La$_2$Zr$_2$GeO$_9$ (C2/m, monoclinic) | HSE06 hybrid DFT | ΔH$_f$ -3.2 eV atom⁻¹
MgLa$_2$P$_2$ (P4/mbm, tetragonal) | GGA-PBEsol | ΔH$_f$ -1.2 eV atom⁻¹
MgZnSe2 (P3m1) | GGA-PBEsol | ΔH$_f$ -0.9 eV atom⁻¹
Bi3InSb2Te9 (Cm), sheet, 1 layer | r2SCAN+D3(BJ) | ΔH$_f$ -0.2 eV atom⁻¹
CoTeMoO$_6$ (P2$_1$2$_1$2, orthorhombic), isolated sheet, layer count 1 | r2SCAN+rVV10 (remark: not the ground state) | ΔH$_f$ -1.6 eV atom⁻¹
CoCu$_7$Al$_2$ (Pm, monoclinic) | PET-OMat-S (machine-learned potential) | ΔH$_f$ 0.0 eV atom⁻¹
BeZnCd8S4Te6 (Pm) | GGA-PBEsol | ΔH$_f$ -0.4 eV atom⁻¹
V2Mn3CoSi2 (R3m) | GGA-PBEsol | ΔH$_f$ -0.6 eV atom⁻¹
TaSn$_3$SSe$_7$ (Pm, monoclinic) | rev-vdW-DF2 (remark: doubtful: it includes the strain energy of another functional's geometry) | ΔH$_f$ -0.5 eV atom⁻¹
NaLiInGaS$_4$ (I$\bar{4}$, tetragonal) | SevenNet-0 (machine-learned potential) | ΔH$_f$ -0.9 eV atom⁻¹
YHOSe (P2$_1$/m, monoclinic) | r2SCAN meta-GGA | ΔH$_f$ -2.2 eV atom⁻¹
ordered Mg$_{0.4}$Zn$_{0.6}$O (C2, monoclinic) | GGA-PBEsol | ΔH$_f$ -1.9 eV atom⁻¹
LaSnSe (P4/nmm, tetragonal) | HSE06 hybrid DFT (remark: doubtful: it includes the strain energy of another functional's geometry) | ΔH$_f$ -1.5 eV atom⁻¹
V$_2$MnBr$_6$ (C2/m, monoclinic), isolated sheet, layer count 1 | SOGGA (remark: not the ground state; doubtful: it includes the strain energy of another functional's geometry) | ΔH$_f$ -0.9 eV atom⁻¹
BaHOBr (Pnma) | GGA-PBEsol | ΔH$_f$ -2.1 eV atom⁻¹
Sr2HfSnO6 (I4/m) | DFT-LDA (remark: doubtful: it includes the strain energy of another functional's geometry) | ΔH$_f$ -3.2 eV atom⁻¹
Sr2NiO3Cl (P4/nmm) | DFT-LDA (remark: doubtful: it includes the strain energy of another functional's geometry) | ΔH$_f$ -2.5 eV atom⁻¹
W2PtPd3 (Pmm2) | HSE06 hybrid DFT (remark: doubtful: it includes the strain energy of another functional's geometry) | ΔH$_f$ -0.2 eV atom⁻¹
TaSSe (R3m, rhombohedral) | r2SCAN+D3(BJ) | ΔH$_f$ -1.1 eV atom⁻¹
YLu2Au5 (Amm2) | GGA-PBEsol | ΔH$_f$ -0.8 eV atom⁻¹
TaSi$_6$C$_7$ (R3m, rhombohedral) | GGA-PBEsol | ΔH$_f$ -0.1 eV atom⁻¹
Mg2AlNb6C3 (Cm) | PET-OMAD-S (machine-learned potential) | ΔH$_f$ -0.4 eV atom⁻¹
In$_3$Ga$_5$Se$_4$S$_4$ (Pm, monoclinic) | r2SCAN meta-GGA (remark: doubtful: it includes the strain energy of another functional's geometry) | ΔH$_f$ -0.7 eV atom⁻¹
Ta2VMo3 (P4/mmm) | BEEF-vdW (remark: doubtful: it includes the strain energy of another functional's geometry) | ΔH$_f$ -0.1 eV atom⁻¹
ScTiPd$_3$Au$_4$ (Cm, monoclinic) | mBEEF (remark: doubtful: it includes the strain energy of another functional's geometry) | ΔH$_f$ -0.7 eV atom⁻¹
PdPt5NiSn (Pmmm) | r2SCAN meta-GGA | ΔH$_f$ -0.2 eV atom⁻¹
Zr$_3$GaSe (Cmcm, orthorhombic) | HSE06 hybrid DFT | ΔH$_f$ -0.8 eV atom⁻¹
LaPbSbO$_6$ (P312, trigonal) | SevenNet-l3i5 (machine-learned potential) | ΔH$_f$ -1.9 eV atom⁻¹
AgCu$_3$ (P4/nmm, tetragonal) | SG4 (remark: doubtful: it includes the strain energy of another functional's geometry) | ΔH$_f$ 0.1 eV atom⁻¹
Hf$_3$Ge$_2$ (P4/mbm, tetragonal) | GGA-PBEsol | ΔH$_f$ -0.8 eV atom⁻¹
Hf2Nb2CoNiGe4 (Cm) | GGA-PBEsol | ΔH$_f$ -0.6 eV atom⁻¹
Ca$_3$Mg$_4$ (P6$_3$/m, hexagonal) | r2SCAN+D3(BJ) | ΔH$_f$ 0.0 eV atom⁻¹